Computed values

According to PET-OMAD-S (machine-learned potential), ordered Hf0.5Ti0.5Si2 (space group Amm2) (-1.5% biaxial strain parallel to (010), zero out-of-plane strain) has a total energy per atom referenced to zero strain of 6.488 meV atom⁻¹ and an average in-plane stress (σxx + σyy)/2 (tensile > 0) of -4.813 GPa. At the DFT-PBEsol level, BaSrTiHfO6 (space group I-4) (biaxially strained by -1% in the (110) plane) shows a total energy per atom referenced to zero strain of 3.411 meV atom⁻¹ and an average in-plane stress (σxx + σyy)/2 (tensile > 0) of -3.995 GPa.